Computed values

Crystal, Space group, Method, Remark, CBM effective mass [m_0]
Mo1 S1 Te3 W1, "P2_1/m, No. 11", rev-vdW-DF2, doubtful, 0.64